alpha-quartz silica (space group P3221, trigonal), B_i; HSE (remark: a lower state may be missing; this method missed its lab check); upper limit of the stable charge-state range 3 e; minimum stable charge q_min -2 e
monoclinic HfO2 (space group P21/c), Br on O's site, on the 4e site with 3 Hf + 1 O neighbours at a mean 2.19 Å; r2SCAN with HSE06 band edges (remark: a further charge may be stable; this method missed its lab check); upper limit of the stable charge-state range 1 e; minimum stable charge q_min 0.00 e
hexagonal gallium nitride, Zn_i; r2SCAN with HSE06 band edges (remark: a lower state may be missing; a charge may not be stable; a further charge may be stable); upper limit of the stable charge-state range 2 e; minimum stable charge q_min 0.00 e
c-boron nitride, Si_B; r2SCAN with HSE06 band edges (remark: a further charge may be stable; this method missed its lab check); upper limit of the stable charge-state range 1 e; minimum stable charge q_min 0.00 e
Si2CN4 (space group Aea2), Al on Si's site; r2SCAN with HSE06 band edges (remark: a further charge may be stable; this method missed its lab check); upper limit of the stable charge-state range 0.00 e; minimum stable charge q_min -1 e
ZrO2 (space group P42/nmc), Ni on Zr's site; r2SCAN with HSE06 band edges (remark: a further charge may be stable; this method missed its lab check); upper limit of the stable charge-state range 6 e; minimum stable charge q_min -4 e
tetragonal perovskite barium titanate, As_Ba; HSE (remark: the perfect host is probably unstable at 0 K; the carriers may be the host's own; a charge may not be stable; a further charge may be stable); upper limit of the stable charge-state range 3 e
ordered In0.75Al0.25As (space group P-43m, cubic), Si_In, an ordered alloy; HSE (remark: this method missed its lab check); upper limit of the stable charge-state range 1 e; minimum stable charge q_min 0.00 e
cubic yttrium oxide (space group Ia-3, cubic), Pb_Y, on the 8a site with 6 O neighbours at a mean 2.28 Å; HSE (remark: this method missed its lab check); upper limit of the stable charge-state range 1 e
Pb2ZrTiO6 (PZT 50/50) (space group R3m, rhombohedral), Ru_Ti; r2SCAN with HSE06 band edges; upper limit of the stable charge-state range 4 e; minimum stable charge q_min -2 e
c-boron arsenide, Ta_B; r2SCAN with HSE06 band edges (remark: a charge may not be stable); upper limit of the stable charge-state range 2 e; minimum stable charge q_min -2 e
2H-molybdenum disulfide, Mn_Mo; r2SCAN+rVV10 with HSE06 band edges (remark: a lower state may be missing; this method missed its lab check); upper limit of the stable charge-state range 1 e